Calculated properties

Task: estimate the PBE+D3(BJ) result for a neutral selenium-on-sulfur antisite defect in Ga₄SSe₃ (P3m1, trigonal) (32-atom cell).
Answer: average displacement of first-nearest-neighbor atoms away from the defect site 0.041 Å and largest displacement of a host atom 0.041 Å

Task: estimate the DFT (r2SCAN) result for the (010) surface plane of N₂Na₃O₆P (Imm2, orthorhombic) (15.7 Å film).
Answer: specific surface energy 0.3 J/m²